DFT results

α-quartz SiO2, Ga–Cu complex (Ga_Si–Cu_i), charge -1, spin 1/2, about C1 symmetry, nucleus: Cu with 2 O at 1.96 to 2.29 Å and 1 Si at 2.34 Å, part of the defect and with the most spin
functional: PBEsol on HSE06 geometries
remark: transition-metal guests' couplings missed their lab check; this charge is never the stable one
A_iso(⁶³Cu): 3175 MHz
⁶³Cu anisotropic hyperfine constant b (A∥ = a + 2b): 32.8 MHz

monoclinic HfO2 (P21/c), Y on Hf's site next to interstitial Cu, charge -1, spin 1/2, about C1 symmetry, nucleus: Cu with 3 O at 1.94 to 2.19 Å and 4 Hf at 2.57 to 2.75 Å, part of the defect and with the most spin
functional: r²SCAN on HSE06 geometries
remark: transition-metal guests' couplings missed their lab check; this charge is never the stable one
A_iso(⁶³Cu): 2123 MHz
⁶³Cu anisotropic hyperfine constant b (A∥ = a + 2b): 39.6 MHz

tetragonal GeO2, Cu on the Ge site (Cu_Ge), charge -2, spin 1/2, about C2h symmetry, nucleus: Cu with 6 O at 1.95 to 2.05 Å, part of the defect and with the most spin
functional: PBEsol on HSE06 geometries
remark: transition-metal guests' couplings missed their lab check; much of the isotropic part may be the PAW potential's error; the orbital term is left out, and may be large
A_iso(⁶³Cu): -228 MHz